Calculated properties

AlB3Sb3As [Cm]; optB86b-vdW (remark: doubtful: it includes the strain energy of another functional's geometry); energy of mixing from AlB3As4 and AlB3Sb4 in the Cm structure 13.81 meV/atom